Q: What does transition-state theory on HSE06-D3(BJ)//r2SCAN+rVV10 with a CCSD(T) cluster correction give for the etch step (*Si)CF3 + HF(g) → *SiF + CHF3(g) (HF breaking the last C-Si back bond; once the site has reacted with 2 F2; C in place of the reacting Si atom) on Si(100)-2×1 with the dangling bond of every dimer atom saturated by one F (A_cell = 1.18 nm²) (remark: r2SCAN+rVV10 missed its lab check on barriers)?
A: The log₁₀ of the barrier-crossing rate (s⁻¹ per free site) from the gas phase at 25 °C and 1 Torr is -29.5, the log₁₀ of the barrier-crossing rate (s⁻¹ per free site) from the gas phase at 250 °C and 1 Torr is -15.4, the log₁₀ of the barrier-crossing rate (s⁻¹ per free site) from the gas phase at 600 °C and 1 Torr is -7.8, the log10 of the rate constant in s⁻¹ for reaction from the adsorbed state at 25 °C is -23.4 and the log10 of the rate constant in s⁻¹ for reaction from the adsorbed state at 250 °C is -7.9.